First-principles data

* SnZn₃Hf₄O₁₂ (space group Im3̄): PBEsol bulk modulus B 204 GPa
* CoCuSbAs (space group P3m1): PBE volume per atom 17.1 Å³/atom